At the r²SCAN ΔSCF on r²SCAN+rVV10 geometries level, a C atom (bonded to 2 H, N and C; one of 2 alike) of intact adsorbed HNEt2 on amorphous HfO2 with 6.7 OH per nm² (coverage 0.84 per nm²) (remark: its lab check passed, but had no case like this; one small patch, and a learned potential made the glass) shows an EB(C 1s) (adsorbate-free surface E_vac = 0, calibrated to one experimental line) of 290.36 eV.
According to DD-PBE0 on HSE06 geometries, F on O's site next to Y on Hf's site in HfZrO4 [Pc] (polar orthorhombic phase, Hf and Zr in alternate (001) planes, charge +1, spin 1/2, on the O site with 2 Hf and 1 Zr at a mean 2.11 Å, about C1 symmetry, nucleus: O with 2 Zr at 2.05 to 2.35 Å, 1 Hf at 2.14 Å and 1 O at 2.35 Å, 2.35 Å from the atom with the most spin) (remark: a lower, rearranged state exists) has a ¹⁷O isotropic hyperfine coupling constant of -36.5 MHz, an anisotropic ¹⁷O hyperfine coupling constant b (A∥ = a + 2b) of -52.2 MHz, a ¹⁷O nuclear quadrupole coupling e²Qq/h of -5.26 MHz and a Voronoi spin population of the atom of 0.322 electrons.
According to r²SCAN+rVV10, a shorted capacitor of tetragonal (P4mm) KNbO3 (001) between Rh-ended RhAl(001) electrodes (16 cation planes thick, ending in NbO2 below and KO above, CsCl-type RhAl strained to fit the film, abrupt single-domain model, polarized toward the top interface, reached by spontaneous reversal from the opposite polarity, planes counted from the interface that the polarization points away from) (remark: not checked against measurements; the electrode is strained by up to 5.6%) has a Bader charge averaged over the cations in cation plane 7 of 2.85 e, a Bader charge averaged over the cations in cation plane 8 of 0.83 e, a Bader charge averaged over the cations in cation plane 9 of 2.85 e, a Bader charge averaged over the cations in cation plane 10 of 0.83 e, a Bader charge averaged over the cations in cation plane 11 of 2.85 e and a Bader charge averaged over the cations in cation plane 12 of 0.83 e.
At the DFT (PBEsol) level, Fe [#229] (pure shear stress on the (123) plane in the [-1-11] direction) shows an interatomic distance of the Fe-Fe neighbours stretched most by the load at 17.5% strain in shear of 3.084 angstrom, an interatomic distance of the Fe-Fe neighbours stretched most by the load at 18.7% strain in shear of 3.104 angstrom, an interatomic distance of the Fe-Fe neighbours stretched most by the load at 21% strain in shear of 3.142 angstrom and an interatomic distance of the Fe-Fe neighbours stretched most by the load at 24.5% strain in shear of 3.198 angstrom.